crystal, space group, case, theory, remark, result
Mg3Te2Se, "Cc, #9", Al interstitial (Al_{i}), "r²SCAN+rVV10, against HSE06's band edges", -, donor transition level below the conduction band minimum 0.43 eV; acceptor ionisation energy (EA − EV) 2.93 eV; depth of the deepest CTL from the closest band edge 1.11 eV
β-silicon triboride, -, F interstitial (F_{i}), "r²SCAN, against HSE06's band edges", -, donor transition level below the conduction band minimum 0.82 eV; acceptor ionisation energy (EA − EV) 1.36 eV; depth of the deepest CTL from the closest band edge 0.82 eV
ordered In1.5Ga0.5O3, "R-3, #148", Ag interstitial (Ag_{i}), a hydrogen-like model (on r²SCAN's band mass), a hydrogen-like estimate, donor transition level below the conduction band minimum 0.02 eV
Cu2SiTe3, "Cc, #9", Mg interstitial (Mg_{i}), "r²SCAN+rVV10, against HSE06's band edges", -, donor transition level below the conduction band minimum 0.24 eV; depth of the deepest CTL from the closest band edge 0.39 eV
orthorhombic yttrium fluoride, -, substitutional Pt impurity at the Y site (PtY), "r²SCAN, against HSE06's band edges", -, donor transition level below the conduction band minimum 7.02 eV; acceptor ionisation energy (EA − EV) 4.24 eV; depth of the deepest CTL from the closest band edge 4.24 eV; defect PL peak position 3.68 eV; classical barrier for nonradiative carrier capture 1.45 eV
B3 aluminum phosphide, -, Na interstitial (Na_{i}), a hydrogen-like model (on r²SCAN's band mass), a hydrogen-like estimate, donor transition level below the conduction band minimum 0.05 eV; depth of the deepest CTL from the closest band edge 0.05 eV
BeMgTe2, "I-42d, #122", Li interstitial (Li_{i}), a hydrogen-like model (on r²SCAN+rVV10's band mass), a hydrogen-like estimate, donor transition level below the conduction band minimum 0.08 eV; depth of the deepest CTL from the closest band edge 0.08 eV
ordered Ge0.75Si0.25, "P-4m2, #115", substitutional Co impurity at the Ge site (CoGe), "r²SCAN, against HSE06's band edges", -, donor transition level below the conduction band minimum 0.88 eV; acceptor ionisation energy (EA − EV) 0.37 eV; depth of the deepest CTL from the closest band edge 0.37 eV
Ge2SiO6, Ibam, Si on Ge's site, "r²SCAN, against HSE06's band edges", -, donor transition level below the conduction band minimum 5.15 eV; depth of the deepest CTL from the closest band edge 0.76 eV
wurtzite beryllium oxide, -, Si interstitial (Si_{i}), "r²SCAN, against HSE06's band edges", -, donor transition level below the conduction band minimum 3.91 eV; acceptor ionisation energy (EA − EV) 6.59 eV; depth of the deepest CTL from the closest band edge 4.56 eV
AgMg2GaTe4, I-42m, interstitial K, "r²SCAN+rVV10, against HSE06's band edges", -, donor transition level below the conduction band minimum 0.54 eV; depth of the deepest CTL from the closest band edge 0.54 eV
ZnCu2GeTeS3, "Cm, #8", substitutional Os impurity at the Cu site (OsCu), "r²SCAN, against HSE06's band edges", -, donor transition level below the conduction band minimum 0.40 eV; acceptor ionisation energy (EA − EV) 0.73 eV; depth of the deepest CTL from the closest band edge 0.40 eV; defect PL peak position 0.44 eV; classical barrier for nonradiative carrier capture 0.19 eV
Ba5Ge2N6, C2/c, Al on Ge's site, "r²SCAN, against HSE06's band edges", -, donor transition level below the conduction band minimum 1.45 eV; acceptor ionisation energy (EA − EV) 0.83 eV; depth of the deepest CTL from the closest band edge 0.83 eV
Bi10Mo3O24, C2, interstitial Co, "r²SCAN, against HSE06's band edges", -, donor transition level below the conduction band minimum 0.98 eV; acceptor ionisation energy (EA − EV) 3.26 eV; depth of the deepest CTL from the closest band edge 1.54 eV
chalcopyrite copper indium diselenide, "I-42d, #122", Cu self-interstitial (Cu_{i}), a hydrogen-like model (on r²SCAN's band mass), a hydrogen-like estimate, donor transition level below the conduction band minimum 0.00 eV; depth of the deepest CTL from the closest band edge 0.00 eV
ordered Ge0.5Si0.5S2, "I-4, #82", substitutional Co impurity at the Ge site (CoGe), "r²SCAN, against HSE06's band edges", -, donor transition level below the conduction band minimum 2.92 eV; acceptor ionisation energy (EA − EV) 1.35 eV; depth of the deepest CTL from the closest band edge 1.35 eV
Al2Si2O7, "C2/c, #15", S interstitial (S_{i}), "r²SCAN, against HSE06's band edges", -, donor transition level below the conduction band minimum 4.55 eV; acceptor ionisation energy (EA − EV) 4.38 eV; depth of the deepest CTL from the closest band edge 2.81 eV
ordered GaSb0.125As0.875, "F-43m, #216", Cl interstitial (Cl_{i}), "r²SCAN, against HSE06's band edges", -, donor transition level below the conduction band minimum 0.33 eV; acceptor ionisation energy (EA − EV) 0.58 eV; depth of the deepest CTL from the closest band edge 0.33 eV
Ta7InO19, "P-6c2, #188", N interstitial (N_{i}), "r²SCAN, against HSE06's band edges", -, donor transition level below the conduction band minimum 1.02 eV; acceptor ionisation energy (EA − EV) 2.62 eV; depth of the deepest CTL from the closest band edge 1.56 eV
moganite (silica), -, Cu interstitial (Cu_{i}), "r²SCAN, against HSE06's band edges", -, donor transition level below the conduction band minimum 1.74 eV; acceptor ionisation energy (EA − EV) 6.04 eV; depth of the deepest CTL from the closest band edge 1.74 eV
HgBeTe2, I-42d, Tl on Hg's site, "r²SCAN+rVV10, against HSE06's band edges", -, donor transition level below the conduction band minimum 0.93 eV; acceptor ionisation energy (EA − EV) 1.23 eV; depth of the deepest CTL from the closest band edge 0.93 eV
rankinite (tricalcium disilicate), -, Ag interstitial (Ag_{i}), "r²SCAN, against HSE06's band edges", -, donor transition level below the conduction band minimum 1.91 eV; acceptor ionisation energy (EA − EV) 4.61 eV
monoclinic gallium telluride, "C2/m, #12", Li interstitial (Li_{i}), "r²SCAN+rVV10, against HSE06's band edges", -, donor transition level below the conduction band minimum 0.07 eV; acceptor ionisation energy (EA − EV) 1.61 eV; depth of the deepest CTL from the closest band edge 0.07 eV
scandium(III) selenide, "Fddd, #70", Sn interstitial (Sn_{i}), a hydrogen-like model (on r²SCAN's band mass), a hydrogen-like estimate, donor transition level below the conduction band minimum 0.02 eV; depth of the deepest CTL from the closest band edge 0.06 eV
Nb3TaLi4O12, "R3, #146", substitutional Mo impurity at the Nb site (MoNb), "r²SCAN, against HSE06's band edges", -, donor transition level below the conduction band minimum 1.31 eV; acceptor ionisation energy (EA − EV) 3.87 eV; depth of the deepest CTL from the closest band edge 1.31 eV; defect PL peak position 2.66 eV; classical barrier for nonradiative carrier capture 1.68 eV
PdSiSe3, C2/m, interstitial P, "r²SCAN+rVV10, against HSE06's band edges", -, donor transition level below the conduction band minimum 1.36 eV; acceptor ionisation energy (EA − EV) 1.21 eV; depth of the deepest CTL from the closest band edge 0.62 eV
Sn5Zn2Hg3Cu10S20, "C2, #5", N interstitial (N_{i}), "r²SCAN, against HSE06's band edges", -, donor transition level below the conduction band minimum 0.37 eV; depth of the deepest CTL from the closest band edge 0.37 eV
ordered Mg0.2Cd0.8Se, "I-4, #82", N interstitial (N_{i}), "r²SCAN+rVV10, against HSE06's band edges", -, donor transition level below the conduction band minimum 1.71 eV; acceptor ionisation energy (EA − EV) 1.77 eV; depth of the deepest CTL from the closest band edge 0.23 eV
Ca3SbBO3, P63/mmc, interstitial Li, "r²SCAN, against HSE06's band edges", -, donor transition level below the conduction band minimum 0.34 eV; acceptor ionisation energy (EA − EV) 2.61 eV; depth of the deepest CTL from the closest band edge 0.34 eV
In2MgN2, "R-3m, #166", F interstitial (F_{i}), a hydrogen-like model (on r²SCAN's band mass), a hydrogen-like estimate, donor transition level below the conduction band minimum 0.00 eV; depth of the deepest CTL from the closest band edge 0.00 eV
olivine magnesium orthogermanate, -, substitutional Cu impurity at the Mg site (CuMg), "r²SCAN, against HSE06's band edges", -, donor transition level below the conduction band minimum 3.58 eV; acceptor ionisation energy (EA − EV) 4.20 eV; depth of the deepest CTL from the closest band edge 1.90 eV
LiNb3O8, P21/c, Rh on Nb's site, "r²SCAN, against HSE06's band edges", -, donor transition level below the conduction band minimum 3.05 eV; acceptor ionisation energy (EA − EV) 1.98 eV; depth of the deepest CTL from the closest band edge 2.21 eV; defect PL peak position 1.84 eV; classical barrier for nonradiative carrier capture 1.46 eV